K3RbCd2Cl4Br4 (space group Amm2)
functional: HSE06 hybrid DFT
calculated E_g: 4.06 eV

(11-20) Ti2Ni3Cu surface (space group P-3m1), 8.3 Å thick layer
functional: r2SCAN meta-GGA
calculated E_g: 0.00 eV

ZrTi3MoC4 (space group Cm)
functional: r2SCAN meta-GGA
calculated E_g: 0.00 eV

(110) Mg4AgGa5 surface (space group P4/mmm), 8.5 Å thick layer
functional: r2SCAN meta-GGA
calculated E_g: 0.00 eV